{"compound": "Ir2La2Ge", "space_group": "C2/c", "method": "DFT (r2SCAN)", "enthalpy of formation [eV per atom]": -0.9}